DFT results

compound, system, functional, remark, "formation enthalpy change ΔHf of the defect (q = +2, EF = E_VBM) at -1.5% hydrostatic volumetric strain [meV]", "formation enthalpy change ΔHf of the defect (q = +2, EF = E_VBM) at +1.5% hydrostatic volumetric strain [meV]", "strain-induced shift in formation energy under -2% in-plane biaxial strain on (001), q = +2, EF = E_VBM [meV]", "strain-induced shift in formation energy under +2% in-plane biaxial strain on (001), q = +2, EF = E_VBM [meV]", "strain-induced shift in formation energy for the lowest-energy defect orientation, uniaxial stress along [100], -1% strain, q = +2, EF = E_VBM [meV]", "strain-induced shift in formation energy for the lowest-energy defect orientation, uniaxial stress along [100], +1% strain, q = +2, EF = E_VBM [meV]"
hexagonal gallium mononitride, "H-Si pair (Hᵢ–Si_{Ga}), charge-state-specific ground-state geometry", HSE06, the pair may not be bound; not checked against measurements, 47, -47, 153, 132, 95, 45